Calculated properties

HF2⁻-induced splitting of Ge(OH)F2-SiH3 (SiGe model cluster) at its Ge–Si bond under aqueous conditions, 3 extra explicit H2O, [etchant] = 1 M, associative pathway
functional: LC-ωPBE-D3(BJ)/SMD//B3LYP-D4
remark: this method missed its lab check; in ωB97M-V/SMD it lies below a neighboring minimum, so is no barrier from that side
Gibbs free energy of TS2 (Ge–F bond formation with H transfer) relative to the separated reactants at 25 °C: 46.5 kJ/mol

HF2⁻-mediated Si–N bond breaking in the SiF3-NHSiH3 cluster model of silicon nitride in water, 2 extra explicit H2O, [etchant] = 1 M, associative pathway
functional: PBE0-D3(BJ)/SMD//B3LYP-D4
remark: this method missed its lab check; in ωB97M-V/SMD it lies below a neighboring minimum, so is no barrier from that side
G(TS2) − G(separated reactants) for H transfer at 25 °C: -7.6 kJ/mol
G(TS3) − ΣG(isolated reactants) for Si–O bond making with H transfer at 25 °C: 1.4 kJ/mol

wet-chemical step in which aqueous HF2⁻ breaks the Si-Cl bond on post-halogen-etch silicon (modeled as the cluster Si(SiH3)3-Cl), etchant 1 mol dm⁻³, 1 additional explicit solvent water, associative mechanism
functional: DLPNO-CCSD(T)/CBS//B3LYP-D4 plus ωB97M-V/SMD solvation
remark: this method missed its lab check; no saddle was found, so a constrained structure stands in for it; with so few waters the separated reactants lie too high, so the etchant seems too reactive
ΔG_TS2 relative to the free reactants (Si-Cl breaking, T = 25 °C): -6.8 kJ/mol

NH3 attack in aqueous solution that breaks the Si–Si bond of the silicon model compound SiH3-SiH3, extra explicit H2O: 3, etchant: 1 mol/L, pathway: direct, no adduct
functional: LC-ωPBE-D3(BJ)/SMD//B3LYP-D4
remark: this method missed its lab check; no saddle was found, so a constrained structure stands in for it
free energy of the second transition state (formation of the Si–O bond) relative to the isolated reactants at 25 °C: 154.1 kJ/mol

Si-N bond breaking by HF(aq) in SiCN modeled as a SiF3-NHSi(CH3)3 cluster, 3 extra explicit H2O, [etchant] = 1 M, associative pathway
functional: LC-ωPBE-D3(BJ)/SMD//B3LYP-D4
remark: this method missed its lab check; in ωB97M-V/SMD it lies below a neighboring minimum, so is no barrier from that side
G(TS2) − G(separated reactants) for H transfer at 25 °C: -0.6 kJ/mol

cleavage of the SiHF-Si back bond (the Si-Si bond) by aqueous HF2⁻ and NH4⁺ on an edge of a ten-atom Si cluster capped with H, representing a Si(100) face, explicit solvation by 3 extra waters, 1 molar etchant in preassociated form, associative channel
functional: ωB97M-V/SMD//B3LYP-D4
remark: this method missed its lab check; no saddle was found, so a constrained structure stands in for it
Gibbs energy change from the separated reactants to transition state 2 (Si–Si bond scission) at 25 °C: 55.4 kJ/mol

F⁻-induced Mo–O bond scission in the MoO3 model cluster MoO2(OH)-OMoO2OH in water, etchant at 1 mol/L, no additional explicit waters, path with prior binding of the new group to the metal
functional: PBE0-D3(BJ)/SMD//B3LYP-D4
remark: this method missed its lab check; the vibrations don't confirm a saddle; includes the metal's uptake of water; the metal may hold too few waters; with so few waters the separated reactants lie too high, so the etchant seems too reactive; forms with a further bridge, which can be much lower, were left out
ΔG_TS2 relative to the free reactants (Mo-O breaking, T = 25 °C): -82.3 kJ/mol

HF2⁻-induced splitting of Ge(OH)3-OGe(OH)3 (GeO2 model cluster) at its Ge–O bond under aqueous conditions, 1 M etchant, no further explicit water, associative path
functional: PBE0-D3(BJ)/SMD//B3LYP-D4
remark: this method missed its lab check; the vibrations don't confirm a saddle; with so few waters the separated reactants lie too high, so the etchant seems too reactive
free energy of the second transition state (Ge–O bond breaking and hydrogen transfer) with respect to the isolated reactants at 25 °C: 16.4 kJ/mol

cleavage of the Si–O bond of a Si(OH)2-O unit in the ring cluster Si(OH)2O(SiH2O)3 (modelling SiO2) by HF in aqueous solution, 3 extra explicit H2O, [etchant] = 1 M, associative pathway
functional: r2SCAN-D4/SMD//B3LYP-D4
remark: this method missed its lab check; in ωB97M-V/SMD it lies below a neighboring minimum, so is no barrier from that side
G(TS2) − G(separated reactants) for H transfer at 25 °C: 22.8 kJ/mol

Ge-O bond breaking by H3PO4(aq) in GeO2 modeled as a Ge(OH)3-OGe(OH)3 cluster, etchant 1 mol dm⁻³, 1 additional explicit solvent water, associative mechanism
functional: r2SCAN-D4/SMD//B3LYP-D4
remark: this method missed its lab check; in ωB97M-V/SMD it lies below a neighboring minimum, so is no barrier from that side
G(TS2) − G(separated reactants) for H transfer at 25 °C: -0.4 kJ/mol
free energy of the Ge–O bond-breaking transition state TS4 relative to the isolated reactants at 25 °C: 17.2 kJ/mol

HCl-mediated aqueous cleavage of the Hf-O bond, doped/mixed HfO2 cluster model Hf(OH)3-OZr(OH)3, via initial addition of the incoming ligand to the metal, 1 M etchant as a preformed complex, 3 added explicit waters
functional: PBE0-D3(BJ)/SMD//B3LYP-D4
remark: this method missed its lab check; includes the metal's uptake of water; the metal may hold too few waters; forms with a further bridge, which can be much lower, were left out
ΔG_TS2 relative to the free reactants (Hf-O breaking, T = 25 °C): -51.7 kJ/mol

aqueous-phase H2O2/NH3 oxidation of the Si–Si bond in a SiF3-SiH3 cluster representing silicon, multi-step oxidation pathway, 3 extra explicit waters, 1 mol L⁻¹ pre-associated etchant
functional: r2SCAN-D4/SMD//B3LYP-D4
remark: this method missed its lab check; in ωB97M-V/SMD it lies below a neighboring minimum, so is no barrier from that side
G(TS2) − G(separated reactants) for H transfer at 25 °C: 12.0 kJ/mol